{"formula": "monoclinic HfO2", "sg": "P21/c", "case": "Nb on Hf's site next to Si on Hf's site, charge -2, spin 1/2, about C1 symmetry, nucleus: O with 3 Hf at 2.07 to 2.13 Å, 3.94 Å from the atom with the most spin", "xc": "DD-PBE0 on HSE06 geometries", "remark": "may be spin-contaminated", "isotropic ¹⁷O hyperfine coupling a [MHz]": 41.5, "axial ¹⁷O hyperfine coupling b (A∥ = a + 2b) [MHz]": 4.45, "quadrupole coupling eQVzz/h of ¹⁷O [MHz]": 0.95, "net spin on the atom (in its Voronoi cell) [electrons]": -0.048}
{"formula": "bixbyite In₂O₃", "case": "nitrogen substituting for oxygen, charge +2, spin 1/2, about C1 symmetry, nucleus: O with 4 In at 2.16 to 2.23 Å, 2.71 Å from the atom with the most spin", "xc": "PBEsol on HSE06 geometries", "isotropic ¹⁷O hyperfine coupling a [MHz]": -13.3, "axial ¹⁷O hyperfine coupling b (A∥ = a + 2b) [MHz]": -9.48, "quadrupole coupling eQVzz/h of ¹⁷O [MHz]": 1.54, "net spin on the atom (in its Voronoi cell) [electrons]": 0.058}
{"formula": "sapphire (Al₂O₃)", "case": "pair made of lanthanum substituting for aluminum and hafnium substituting for aluminum, charge +2, spin 1/2, about C1 symmetry, nucleus: O with 4 Al at 1.88 to 2.23 Å and 1 O at 2.08 Å, with the most spin", "xc": "DD-PBE0 on HSE06 geometries", "isotropic ¹⁷O hyperfine coupling a [MHz]": -66.2, "axial ¹⁷O hyperfine coupling b (A∥ = a + 2b) [MHz]": -90.8, "quadrupole coupling eQVzz/h of ¹⁷O [MHz]": -9.14, "net spin on the atom (in its Voronoi cell) [electrons]": 0.550}
{"formula": "InGaZnO4", "sg": "P2/m", "case": "W on In's site, Ga and Zn ordered in rows, charge +1, spin 1, on the In site with 6 O at a mean 2.19 Å, about C2h symmetry, nucleus: O with 1 Ga at 1.95 Å and 3 In at 2.20 to 2.24 Å, 3.99 Å from the atom with the most spin, mean of 2 alike", "xc": "r²SCAN on HSE06 geometries", "remark": "sensitive to the k-mesh; in a test radical the isotropic part was over 25% off the all-electron value", "isotropic ¹⁷O hyperfine coupling a [MHz]": -5.57, "axial ¹⁷O hyperfine coupling b (A∥ = a + 2b) [MHz]": 0.46}
{"formula": "alpha-quartz O₂Si", "case": "pair made of sodium at an interstitial site and boron substituting for silicon, charge -1, spin 1/2, about C1 symmetry, nucleus: O with 2 Si at 1.62 to 1.63 Å, 3.26 Å from the atom with the most spin", "xc": "r²SCAN on HSE06 geometries", "remark": "this charge is never the stable one; in a test radical the isotropic part was over 25% off the all-electron value", "isotropic ¹⁷O hyperfine coupling a [MHz]": -22.0, "axial ¹⁷O hyperfine coupling b (A∥ = a + 2b) [MHz]": -2.90}
{"formula": "monoclinic O₂Zr", "sg": "P2₁/c, monoclinic", "case": "pair made of an oxygen interstitial and niobium substituting for zirconium, charge -2, spin 1/2, about C1 symmetry, nucleus: O with 3 Zr at 2.15 to 2.25 Å and 1 Nb at 2.33 Å, 2.33 Å from the atom with the most spin", "xc": "r²SCAN on HSE06 geometries", "remark": "in a test radical the isotropic part was over 25% off the all-electron value", "isotropic ¹⁷O hyperfine coupling a [MHz]": -4.00, "axial ¹⁷O hyperfine coupling b (A∥ = a + 2b) [MHz]": -2.16}
{"formula": "cubic O₃Y₂", "case": "nickel substituting for yttrium, charge 0, spin 1/2, on the Y site with 6 O at a mean 2.28 Å, about Ci symmetry, nucleus: O with 1 Ni at 2.00 Å and 3 Y at 2.34 to 2.35 Å, 2.0 Å from the atom with the most spin, mean of 2 alike", "xc": "PBEsol on HSE06 geometries", "isotropic ¹⁷O hyperfine coupling a [MHz]": -6.06, "axial ¹⁷O hyperfine coupling b (A∥ = a + 2b) [MHz]": 0.91, "quadrupole coupling eQVzz/h of ¹⁷O [MHz]": -5.87, "net spin on the atom (in its Voronoi cell) [electrons]": -0.007}
{"formula": "rutile O₂Ti", "case": "pair made of fluorine substituting for oxygen and fluorine substituting for oxygen, charge +1, spin 1/2, about C1 symmetry, nucleus: O with 3 Ti at 1.88 to 2.03 Å, 2.03 Å from the atom with the most spin", "xc": "HSE06", "remark": "this charge is never the stable one", "isotropic ¹⁷O hyperfine coupling a [MHz]": 6.07, "axial ¹⁷O hyperfine coupling b (A∥ = a + 2b) [MHz]": -2.64, "net spin on the atom (in its Voronoi cell) [electrons]": 0.014, "net s spin on the atom (in its PAW sphere) [electrons]": -0.001, "net p spin on the atom (in its PAW sphere) [electrons]": -0.009}